Computed values

Calculations on the (111) surface of Dy2CdS4 in Fd-3m (ending in half a plane of Dy over Cd, from the bulk band edges) with HSE06 (remark: 4f levels left out) yield an electron affinity (EA) of 3.28 eV.
Calculations on a missing aluminum atom in Al6Ge5 in No. 167 with r2SCAN with HSE06 band edges yield a number of unpaired electrons in the -1 charge state of 0.00, a number of unpaired electrons in the -2 charge state of 1 and a number of unpaired electrons in the -3 charge state of 0.00.